Simulation summary

[SevenNet-0+D3(BJ) (machine-learned potential)] ZnIn₂ZrN₄ [No. 82] (remark: without LO-TO splitting): highest phonon wavenumber at q = 0 (without LO–TO splitting) = 651 cm^-1